{"compound": "2H-WSe2", "space_group": "P63/mmc", "system": "interstitial C, in the growth that favours it most, with chemical potentials relative to the elements of 0 eV for C", "method": "r2SCAN+rVV10 with HSE06 band edges", "remark": "a lower state may be missing; not checked against measurements", "formation energy E_f of the defect with charge +2 for a Fermi level at the top of the valence band [eV]": 4.10, "formation energy E_f of the defect with charge +1 for a Fermi level at the top of the valence band [eV]": 3.51, "formation energy E_f of the defect with charge 0 for a Fermi level at the top of the valence band [eV]": 3.51, "formation energy E_f of the defect with charge -1 for a Fermi level at the top of the valence band [eV]": 4.26, "formation energy E_f of the defect with charge -2 for a Fermi level at the top of the valence band [eV]": 5.36, "E_form (EF at midgap) [eV]": 3.51}
{"compound": "bixbyite lanthana", "system": "Ge replacing La (GeLa), Wyckoff position 8a, coordinated by 6 O at 2.45 Å on average, μ_Ge = 0 eV and μ_La = 0 eV referenced to the pure elements", "method": "r2SCAN with HSE06 band edges", "remark": "not checked against measurements", "formation energy E_f of the defect with charge +1 for a Fermi level at the top of the valence band [eV]": 3.62, "formation energy E_f of the defect with charge 0 for a Fermi level at the top of the valence band [eV]": 7.02, "formation energy E_f of the defect with charge -1 for a Fermi level at the top of the valence band [eV]": 9.46, "E_form (EF at midgap) [eV]": 6.08}
{"compound": "ordered In0.125Al0.875N", "space_group": "Cm", "system": "Si replacing In (SiIn), ordered alloy, μ(Si) = -2.71 eV, μ(In) = 0 eV, with μ = 0 for each pure element", "method": "r2SCAN with HSE06 band edges", "remark": "not checked against measurements", "formation energy E_f of the defect with charge +1 for a Fermi level at the top of the valence band [eV]": -3.18, "E_form (EF at midgap) [eV]": -0.92}
{"compound": "cubic dysprosia", "system": "interstitial W (W_i), best-case growth conditions for incorporation, μ_W = 0 eV with the elemental standard state as zero", "method": "r2SCAN with HSE06 band edges", "remark": "a lower state may be missing; an unsure finite-size correction; the guest's 4f shell is frozen; not checked against measurements", "formation energy E_f of the defect with charge +6 for a Fermi level at the top of the valence band [eV]": -9.30, "formation energy E_f of the defect with charge +5 for a Fermi level at the top of the valence band [eV]": -7.79, "formation energy E_f of the defect with charge +4 for a Fermi level at the top of the valence band [eV]": -5.94, "formation energy E_f of the defect with charge +3 for a Fermi level at the top of the valence band [eV]": -4.02, "E_form (EF at midgap) [eV]": 4.16}
{"compound": "BN", "space_group": "F-43m", "system": "interstitial Cl, in the growth that favours it most, with chemical potentials relative to the elements of -1.2 eV for Cl", "method": "r2SCAN with HSE06 band edges", "remark": "a lower state may be missing; not checked against measurements", "formation energy E_f of the defect with charge +1 for a Fermi level at the top of the valence band [eV]": 16.66, "formation energy E_f of the defect with charge 0 for a Fermi level at the top of the valence band [eV]": 20.16, "E_form (EF at midgap) [eV]": 19.56}
{"compound": "wurtzite cadmium sulphide", "system": "Sn replacing Cd (SnCd), optimal growth conditions for doping, Sn at -0.52 eV and Cd at -1.05 eV on a chemical-potential scale where the pure elements are 0", "method": "r2SCAN+rVV10 with HSE06 band edges", "remark": "not checked against measurements", "formation energy E_f of the defect with charge +2 for a Fermi level at the top of the valence band [eV]": -1.76, "formation energy E_f of the defect with charge +1 for a Fermi level at the top of the valence band [eV]": -0.43, "formation energy E_f of the defect with charge 0 for a Fermi level at the top of the valence band [eV]": 1.09, "E_form (EF at midgap) [eV]": 0.47}
{"compound": "zinc-blende InAs", "space_group": "F-43m", "system": "Re on In's site, in the growth that favours it most, with chemical potentials relative to the elements of 0 eV for Re and -0.55 eV for In", "method": "r2SCAN+rVV10 with HSE06 band edges", "remark": "the defect may not keep this charge in a larger cell; not checked against measurements", "formation energy E_f of the defect with charge +3 for a Fermi level at the top of the valence band [eV]": 2.70}
{"compound": "tellurium-I", "system": "interstitial F (F_i), best-case growth conditions for incorporation, μ_F = -2.85 eV with the elemental standard state as zero", "method": "r2SCAN+rVV10 with HSE06 band edges", "remark": "an unsure finite-size correction; a lower state may be missing; not checked against measurements", "formation energy E_f of the defect with charge +1 for a Fermi level at the top of the valence band [eV]": 0.86, "formation energy E_f of the defect with charge -1 for a Fermi level at the top of the valence band [eV]": 1.53, "E_form (EF at midgap) [eV]": 1.16}
{"compound": "rhombohedral yttrium oxyfluoride", "system": "As replacing Y (AsY), optimal growth conditions for doping, As at 0 eV and Y at -6.44 eV on a chemical-potential scale where the pure elements are 0", "method": "r2SCAN with HSE06 band edges", "remark": "not checked against measurements", "formation energy E_f of the defect with charge +2 for a Fermi level at the top of the valence band [eV]": -3.49, "formation energy E_f of the defect with charge +1 for a Fermi level at the top of the valence band [eV]": -0.81, "formation energy E_f of the defect with charge 0 for a Fermi level at the top of the valence band [eV]": 1.45, "formation energy E_f of the defect with charge -1 for a Fermi level at the top of the valence band [eV]": 6.39, "formation energy E_f of the defect with charge -2 for a Fermi level at the top of the valence band [eV]": 11.11, "E_form (EF at midgap) [eV]": 1.45}
{"compound": "monoclinic HfO2", "space_group": "P21/c", "system": "Ag on Hf's site, with the pure elements as reservoirs", "method": "HSE", "remark": "a hybrid suits this metal reservoir poorly; not checked against measurements", "formation energy E_f of the defect with charge -3 for a Fermi level at the top of the valence band [eV]": 20.01}
{"compound": "ordered Ge0.25Si0.75", "space_group": "P-4m2", "system": "Ga replacing Si (GaSi), ordered alloy, 2g site coordinated by 2 Si and 2 Ge (mean distance 2.38 Å), growth conditions minimizing the formation energy, μ_Ga = 0 eV and μ_Si = 0 eV referenced to the elemental phases", "method": "r2SCAN with HSE06 band edges", "remark": "not checked against measurements", "formation energy E_f of the defect with charge -1 for a Fermi level at the top of the valence band [eV]": 0.81, "E_form (EF at midgap) [eV]": 0.34}
{"compound": "diamond (carbon)", "system": "interstitial P (P_i), best-case growth conditions for incorporation, μ_P = 0 eV with the elemental standard state as zero", "method": "r2SCAN with HSE06 band edges", "remark": "a lower state may be missing; not checked against measurements", "formation energy E_f of the defect with charge +1 for a Fermi level at the top of the valence band [eV]": 13.43, "formation energy E_f of the defect with charge 0 for a Fermi level at the top of the valence band [eV]": 15.04, "formation energy E_f of the defect with charge -1 for a Fermi level at the top of the valence band [eV]": 19.24, "E_form (EF at midgap) [eV]": 15.04}
{"compound": "alpha-SnO", "space_group": "P4/nmm", "system": "As on Sn's site, in the growth that favours it most, with chemical potentials relative to the elements of -0.2 eV for As and 0 eV for Sn", "method": "r2SCAN+rVV10 with HSE06 band edges + a hydrogenic model with r2SCAN's band mass", "remark": "an unsure finite-size correction; not checked against measurements", "formation energy E_f of the defect with charge 0 for a Fermi level at the top of the valence band [eV]": 2.08}
{"compound": "sinoite (disilicon dinitride oxide)", "system": "Se replacing O (SeO), optimal growth conditions for doping, Se at -0.77 eV and O at -4.66 eV on a chemical-potential scale where the pure elements are 0", "method": "r2SCAN with HSE06 band edges", "remark": "not converged with the cell's size; an unsure finite-size correction; not checked against measurements", "formation energy E_f of the defect with charge +2 for a Fermi level at the top of the valence band [eV]": 0.32}
{"compound": "ordered Hf0.5Zr0.5O2", "space_group": "P2_1", "system": "In replacing Zr (InZr), chemically ordered alloy, growth conditions giving the lowest formation energy, Δμ(In) = -2.98 eV, Δμ(Zr) = -9.04 eV with respect to elemental In and Zr", "method": "r2SCAN with HSE06 band edges + a polaron self-interaction correction", "remark": "not checked against measurements", "formation energy E_f of the defect with charge 0 for a Fermi level at the top of the valence band [eV]": 1.93}
{"compound": "monoclinic zirconium dioxide", "space_group": "P2_1/c", "system": "interstitial Ru (Ru_i), each chemical potential set to the energy per atom of the pure element", "method": "HSE", "remark": "a lower state may be missing; an unsure finite-size correction; a hybrid suits this metal reservoir poorly; not checked against measurements", "formation energy E_f of the defect with charge +5 for a Fermi level at the top of the valence band [eV]": -5.62}
{"compound": "alpha-gallium(III) oxide", "system": "Si replacing Ga (SiGa), optimal growth conditions for doping, Si at -2.39 eV and Ga at -0.17 eV on a chemical-potential scale where the pure elements are 0", "method": "r2SCAN with HSE06 band edges", "remark": "not checked against measurements", "formation energy E_f of the defect with charge +1 for a Fermi level at the top of the valence band [eV]": -2.61, "E_form (EF at midgap) [eV]": -0.29}
{"compound": "tetragonal rutile stannic oxide", "system": "Ga replacing Sn (GaSn), optimal growth conditions for doping, Ga at -3.57 eV and Sn at -3.41 eV on a chemical-potential scale where the pure elements are 0", "method": "r2SCAN with HSE06 band edges + a polaron self-interaction correction", "remark": "not checked against measurements", "formation energy E_f of the defect with charge 0 for a Fermi level at the top of the valence band [eV]": 2.18}
{"compound": "quartz-type germania", "system": "Ta replacing Ge (TaGe), optimal growth conditions for doping, Ta at -4.21 eV and Ge at 0 eV on a chemical-potential scale where the pure elements are 0", "method": "r2SCAN with HSE06 band edges", "remark": "not checked against measurements", "formation energy E_f of the defect with charge +1 for a Fermi level at the top of the valence band [eV]": -2.92, "formation energy E_f of the defect with charge -1 for a Fermi level at the top of the valence band [eV]": 6.57, "E_form (EF at midgap) [eV]": -0.18}
{"compound": "zinc-blende indium(III) antimonide", "system": "H replacing Sb (HSb), optimal growth conditions for doping, H at -0.71 eV and Sb at -0.41 eV on a chemical-potential scale where the pure elements are 0", "method": "r2SCAN+rVV10 with HSE06 band edges", "remark": "an unsure finite-size correction; not checked against measurements", "formation energy E_f of the defect with charge 0 for a Fermi level at the top of the valence band [eV]": 2.89, "formation energy E_f of the defect with charge -1 for a Fermi level at the top of the valence band [eV]": 3.59, "formation energy E_f of the defect with charge -2 for a Fermi level at the top of the valence band [eV]": 4.14}
{"compound": "CuAu-ordered Ga0.5Al0.5As", "system": "Li replacing Al (LiAl), chemically ordered alloy, growth conditions giving the lowest formation energy, Δμ(Li) = -1.15 eV, Δμ(Al) = -1.23 eV with respect to elemental Li and Al", "method": "r2SCAN with HSE06 band edges", "remark": "not checked against measurements", "formation energy E_f of the defect with charge 0 for a Fermi level at the top of the valence band [eV]": 2.44, "formation energy E_f of the defect with charge -1 for a Fermi level at the top of the valence band [eV]": 2.53, "formation energy E_f of the defect with charge -2 for a Fermi level at the top of the valence band [eV]": 2.95, "E_form (EF at midgap) [eV]": 1.10}
{"compound": "rutile TiO2", "space_group": "P42/mnm", "system": "interstitial B, in the growth that favours it most, with chemical potentials relative to the elements of -0.83 eV for B", "method": "r2SCAN with HSE06 band edges", "remark": "a lower state may be missing; not checked against measurements", "formation energy E_f of the defect with charge +3 for a Fermi level at the top of the valence band [eV]": -8.86, "E_form (EF at midgap) [eV]": -3.79}
{"compound": "4H-silicon carbide", "space_group": "P6_3mc", "system": "interstitial Ru (Ru_i), best-case growth conditions for incorporation, μ_Ru = -0.73 eV with the elemental standard state as zero", "method": "r2SCAN with HSE06 band edges", "remark": "a lower state may be missing; not checked against measurements", "formation energy E_f of the defect with charge +2 for a Fermi level at the top of the valence band [eV]": 4.82, "formation energy E_f of the defect with charge +1 for a Fermi level at the top of the valence band [eV]": 7.01, "formation energy E_f of the defect with charge 0 for a Fermi level at the top of the valence band [eV]": 9.22, "formation energy E_f of the defect with charge -1 for a Fermi level at the top of the valence band [eV]": 11.45, "formation energy E_f of the defect with charge -2 for a Fermi level at the top of the valence band [eV]": 14.03, "E_form (EF at midgap) [eV]": 7.95}
{"compound": "ordered Ga0.125Al0.875N", "space_group": "Cm", "system": "interstitial Ta (Ta_i), alloy with ordered site occupancies, growth conditions best suited to forming the defect, μ_Ta − μ_Ta(elemental) = -1.4 eV", "method": "r2SCAN with HSE06 band edges", "remark": "a lower state may be missing; not converged with the cell's size; not checked against measurements", "formation energy E_f of the defect with charge 0 for a Fermi level at the top of the valence band [eV]": 12.34, "formation energy E_f of the defect with charge -1 for a Fermi level at the top of the valence band [eV]": 16.31}
{"compound": "zinc-blende aluminum arsenide", "system": "interstitial Ni (Ni_i), best-case growth conditions for incorporation, μ_Ni = -0.35 eV with the elemental standard state as zero", "method": "r2SCAN with HSE06 band edges", "remark": "a lower state may be missing; the defect may not keep this charge in a larger cell; not checked against measurements", "formation energy E_f of the defect with charge -1 for a Fermi level at the top of the valence band [eV]": 4.27}
{"compound": "tetragonal PTO", "system": "interstitial H (H_i), best-case growth conditions for incorporation, μ_H = -0.71 eV with the elemental standard state as zero", "method": "r2SCAN with HSE06 band edges", "remark": "a lower state may be missing; not checked against measurements", "formation energy E_f of the defect with charge +1 for a Fermi level at the top of the valence band [eV]": -0.57, "formation energy E_f of the defect with charge -1 for a Fermi level at the top of the valence band [eV]": 4.87, "E_form (EF at midgap) [eV]": 0.96}
{"compound": "α-aluminum oxide", "system": "Pd replacing Al (PdAl), each chemical potential set to the energy per atom of the pure element", "method": "HSE", "remark": "a hybrid suits this metal reservoir poorly; not checked against measurements", "formation energy E_f of the defect with charge -3 for a Fermi level at the top of the valence band [eV]": 24.33}
{"compound": "ordered In0.75Al0.25As", "space_group": "P-43m", "system": "Co replacing Al (CoAl), chemically ordered alloy, growth conditions giving the lowest formation energy, Δμ(Co) = -0.22 eV, Δμ(Al) = -0.85 eV with respect to elemental Co and Al", "method": "r2SCAN+rVV10 with HSE06 band edges", "remark": "not checked against measurements", "formation energy E_f of the defect with charge +2 for a Fermi level at the top of the valence band [eV]": 2.22, "formation energy E_f of the defect with charge -1 for a Fermi level at the top of the valence band [eV]": 1.96, "formation energy E_f of the defect with charge -2 for a Fermi level at the top of the valence band [eV]": 3.58, "E_form (EF at midgap) [eV]": 1.44}
{"compound": "wurtzite InN", "space_group": "P63mc", "system": "interstitial W, with chemical potentials relative to the elements of -1.09 eV for W", "method": "r2SCAN with HSE06 band edges", "remark": "an unsure finite-size correction; a lower state may be missing; not checked against measurements", "formation energy E_f of the defect with charge +5 for a Fermi level at the top of the valence band [eV]": 0.56, "formation energy E_f of the defect with charge +4 for a Fermi level at the top of the valence band [eV]": 1.00}
{"compound": "boron carbide", "space_group": "Cm", "system": "interstitial Ti (Ti_i), best-case growth conditions for incorporation, μ_Ti = -3.05 eV with the elemental standard state as zero", "method": "r2SCAN with HSE06 band edges", "remark": "a lower state may be missing; not checked against measurements", "formation energy E_f of the defect with charge +2 for a Fermi level at the top of the valence band [eV]": 4.43, "formation energy E_f of the defect with charge +1 for a Fermi level at the top of the valence band [eV]": 5.86, "formation energy E_f of the defect with charge 0 for a Fermi level at the top of the valence band [eV]": 7.95, "formation energy E_f of the defect with charge -1 for a Fermi level at the top of the valence band [eV]": 10.53, "formation energy E_f of the defect with charge -2 for a Fermi level at the top of the valence band [eV]": 13.96, "formation energy E_f of the defect with charge -3 for a Fermi level at the top of the valence band [eV]": 17.96}
{"compound": "monoclinic arsenic tritelluride", "system": "Hf replacing As (HfAs), at the 4i position with 6 Te nearest neighbours, average bond length 2.87 Å, under the growth conditions giving the lowest formation energy, Δμ(Hf) = -2.98 eV, Δμ(As) = 0 eV vs. the elemental references", "method": "r2SCAN+rVV10 with HSE06 band edges", "remark": "not checked against measurements", "formation energy E_f of the defect with charge +1 for a Fermi level at the top of the valence band [eV]": 0.12, "E_form (EF at midgap) [eV]": 0.50}
{"compound": "YAG (yttrium aluminum garnet)", "space_group": "Ia-3d", "system": "Ta replacing Al (TaAl), Wyckoff site 16a, coordination number 6 with O ligands, mean distance 1.92 Å, each chemical potential equal to the energy per atom of the pure element", "method": "HSE", "remark": "a hybrid suits this metal reservoir poorly; not checked against measurements", "formation energy E_f of the defect with charge -2 for a Fermi level at the top of the valence band [eV]": 16.28}